Simulation summary

Compound	Case	Functional	Remark	Kinetic energy of the reflected He [eV]	Share of its energy that the reflected He keeps [%]	Exit angle of the reflected He (from the normal) [degrees]	Scattering angle of the reflected He (from its incident direction) [degrees]
clean W(100) surface	one impact of a neutral 8 eV He atom, incident along the normal, on a line that passes 1.46 Å from W at the top and 1.59 Å from W at the top, slab at 0 K	r²SCAN molecular dynamics	not checked against measurements; one trajectory, not a mean	7.19	89.9	29	151